{"formula": "low-density non-crystalline InGaZnO4 (mass density 5.24 g/cm³)", "case": "O atom (bonded to 3 In and 1 Zn; 3.16 Å from the defect) at an O vacancy holding two H (charge 0; as two H on metals; the missing O was bonded to 1 In, 1 Ga and 1 Zn; nearest metals Ga at 1.7 Å, Zn at 1.8 Å, In at 2.7 Å, Zn at 2.8 Å and In at 3.5 Å)", "xc": "r²SCAN", "remark": "not checked against measurements; a learned potential made the glass; with the core hole its sign may differ", "initial-state ΔBE(O 1s) vs. the O mean in the defect-free film [eV]": -0.04, "O 1s BE shift (initial state only, same atom, defective minus pristine) [eV]": -0.03}
{"formula": "beta-Si3N4", "sg": "P63/m", "case": "B on Si's site, charge 0, spin 1/2, about Cs symmetry, nucleus: N with 1 B at 1.58 Å and 2 Si at 1.73 Å, 2.64 Å from the atom with the most spin, mean of 2 alike", "xc": "HSE06", "¹⁴N A-tensor eigenvalue of smallest magnitude [MHz]": 0.84, "intermediate-magnitude principal value of the ¹⁴N hyperfine tensor [MHz]": 0.92, "principal ¹⁴N hyperfine coupling constant of largest magnitude [MHz]": 4.73, "core-polarization contribution to the ¹⁴N isotropic hyperfine coupling constant [MHz]": -1.09}
{"formula": "reaction Mo((CH3)3CN)2(N(CH3)2)2* → Mo(CH3C(CH2)(CH3)N)((CH3)3CN)(N(CH3)2)2* + H* on Mo(321) precovered with 5.4 Al per nm²", "case": "surface cell area 1.67 nm²", "xc": "RPBE//rev-vdW-DF2", "transition-state energy referenced to the vapor-phase reactant [eV]": 1.60}
{"formula": "LaCl3(10-10)", "case": "reaction La* + 3 Cl* + CH4(g) → La vacancy + LaCl2(CH3)(g) + HCl(g) at a top La atom (originally bonded to 8 Cl), 1.96 nm² cell", "xc": "ωB97M-V//r2SCAN+rVV10", "remark": "r2SCAN+rVV10 missed its lab check on which materials etch", "overall reaction energy per removed atom [eV]": 8.17}